DFT results

Q: What does the Bethe-Salpeter equation for an X-ray absorption spectrum (on r²SCAN's bands) give for (SF₃)(BF₄) (trifluorosulfonium tetrafluoroborate) (space group I23) (element: S)?
A: The BSE absorption cross-section at the first S K-edge peak is 1.48 Mb.